## GaMn2Ti5 in I4/mmm
r²SCAN results
Ga NQCC (absolute value): 16.9 MHz
maximum gallium nuclear quadrupole resonance (NQR) frequency: 8.44 MHz

## MnC10O2N8H8 in P-1
r2SCAN+rVV10 results
O NQCC (absolute value): 15.7 MHz
maximum oxygen nuclear quadrupole resonance (NQR) frequency: 4.42 MHz

## AlGaS3 in P21/m
r2SCAN+rVV10 results
Al NQCC (absolute value): 8.73 MHz
maximum aluminum nuclear quadrupole resonance (NQR) frequency: 2.60 MHz

## Ba3IrNaO6 in R-3c
r²SCAN results
Ba NQCC (absolute value): 78.2 MHz
maximum barium nuclear quadrupole resonance (NQR) frequency: 42.5 MHz
EFG Vzz (O): 9.13 ×10²¹ V/m²
quadrupole asymmetry parameter for oxygen: 0.44
O NQCC (absolute value): 5.65 MHz
maximum oxygen nuclear quadrupole resonance (NQR) frequency: 1.64 MHz

## BaMgAg in P-62m
r²SCAN results
Mg NQCC (absolute value): 3.14 MHz
maximum magnesium nuclear quadrupole resonance (NQR) frequency: 0.844 MHz

## CaNa5P4Ta in Cc
r²SCAN results
Ta NQCC (absolute value): 377 MHz
maximum tantalum nuclear quadrupole resonance (NQR) frequency: 76.9 MHz

## Ba2CoCuN in P4/mmm
r²SCAN results
Co NQCC (absolute value): 10.6 MHz
maximum cobalt nuclear quadrupole resonance (NQR) frequency: 2.28 MHz
EFG Vzz (Cu): -1.49 ×10²¹ V/m²
quadrupole asymmetry parameter for copper: 0.00
Cu NQCC (absolute value): 7.92 MHz
maximum copper nuclear quadrupole resonance (NQR) frequency: 3.96 MHz

## BaInIr in P21/c
r²SCAN results
In NQCC (absolute value): 529 MHz
maximum indium nuclear quadrupole resonance (NQR) frequency: 87.5 MHz